First-principles data

HgCu2Nd2 (Cmmm) / r²SCAN / volume: 22.6 Å³ per atom